Computed values

r²SCAN with a full core hole run on InGaZnO₄ with an amorphous structure, O atom (neighbours Ga at 1.82 Å (which has 4 O), Zn at 1.95 Å (4 O), Zn at 1.98 Å (4 O), In at 2.48 Å (5 O)), defect-free, quenched sample 4, 1 eV broadening, energy scale calibrated to ZnO's measured peak (remark: such values missed their lab check; a learned potential made the glass) finished: onset of the O K-edge absorption (where the cross-section reaches 0.25 Mb) = 532.25 eV, centroid of the O K-edge absorption (over 528 to 548 eV) = 538.61 eV, peak energy of the O K-edge absorption (1st of 4 peaks) = 535.8 eV, peak energy of the O K-edge absorption (2nd of 4 peaks) = 538.4 eV, peak energy of the O K-edge absorption (3rd of 4 peaks) = 540.5 eV, peak energy of the O K-edge absorption (4th of 4 peaks) = 545.9 eV